First-principles data

Formula  Symmetry  System  Theory  Remark  Result  experiment
ordered Si$_{3.5}$GeSn$_{1.5}$C  #8  -  PET-MAD-S 1.6 (machine-learned potential)  -  volume per atom 19.9 Å3/atom  -
NbMo3As4  Pm  under -1% of biaxial strain in the (001) plane (on the ordered crystal's own axes)  r2SCAN+D3(BJ)-ATM  -  near-Fermi-level density of states (DOS, window half-width ≈ 0.4 eV) 0.530 states/eV per atom  -
AlScO$_3$  #12  -  DFT-PBE  doubtful  directional harmonic mean hole mass ⟨1/m$_h$*⟩⁻¹ 2.304 m_0  -
ordered Cd$_{0.4}$Zn$_{0.6}$S  #8  neutral $\mathrm{Vac_{Zn}}$ (site 3 of 3), 30-atom supercell, elemental reference states  MACE-MPA-0+D3(BJ) (machine-learned potential)  -  ΔE$_f$ 3.51 eV  -
Mg$_2$ZnO$_3$ (0 0 1)  #71  film thickness 9.1 Å  MACE-MPA-0 (machine-learned potential)  -  surface energy γ 1.91 J m⁻²  -
LaIr$_2$Si$_2$ (1 0 0)  #139  film thickness 8.3 Å  vdW-DF-cx  -  near-Fermi-level density of states (DOS, window half-width ≈ 0.2 eV) 0.433 states/eV per atom  -
ScAlSb2  R3m  -  SCAN  -  calculated lowest direct band-gap energy E$_{dir}$ 1.491 eV  -
1T-HfS$_2$  #164  nanosheet, 1-layer  DFT-PBE  -  VBM depth below vacuum 6.38 eV  -
Ba$_2$LaTaO$_6$  #148  neutral $\mathrm{Vac_{O}}$, 30-atom supercell, elemental reference states  DFT-PBE  doubtful: it includes the strain energy of another functional's geometry  ΔE$_f$ 6.45 eV  -
Co$_3$NiSi$_8$  #221  -  DFT (LDA)  -  near-Fermi-level density of states (DOS, window half-width ≈ 0.4 eV) 0.283 states/eV per atom  -
NbW2Mo2  Fmmm  -  DFT-PBEsol  -  length of lattice vector a 3.161 Å; unit-cell parameter b 4.475 Å; c-axis lattice parameter 22.43 Å; density ρ 13.65 g/cm3; average nearest-neighbor distance ⟨d$_{NN}$⟩ 2.713 Å; minimum nearest-neighbour distance 2.702 Å  -
CoNiSi$_4$  #123  neutral $\mathrm{Ni_{Si}}$, 24-atom supercell, elemental reference states  RPBE  doubtful: it includes the strain energy of another functional's geometry  ΔE$_f$ 0.87 eV  -
ordered Ga$_{0.8}$Al$_{0.2}$As  #160  -  HSE06+D3(BJ)  -  calculated maximum gap around the Fermi energy 1.563 eV; calculated electronic gap between occupied and empty levels 1.563 eV  Ga0.8Al0.2As (alloy, F-43m): band gap 1.76 eV (film, low temperature, -400 mV bias, photocurrent onset)
Cu$_2$SnBi  #187  -  DFT-PBEsol  -  near-Fermi-level density of states (DOS, window half-width ≈ 0.2 eV) 0.403 states/eV per atom; modulus of rigidity (Hill average) 34.25 GPa; Young's modulus (Voigt–Reuss–Hill average) 90.85 GPa; elastic stiffness c11 125.1 GPa; elastic stiffness c12 75.21 GPa; elastic stiffness c13 59.82 GPa  -
TaNbN  Cm  Sn substituting for Nb (site 2 of 2), 11.1% Sn  DFT-PBEsol  -  near-Fermi-level density of states (DOS, window half-width ≈ 0.4 eV) 0.388 states/eV per atom  -
GaBi  -  (110)-oriented film, ca. 13 Å thick, outermost bismuth exchanged for phosphorus  DFT-PBEsol  -  average nearest-neighbor distance ⟨d$_{NN}$⟩ 2.564 Å; distance between the outermost atomic planes 10.69 Å; d$_{NN}$ between a substituted site and the rest of the film 2.333 Å  -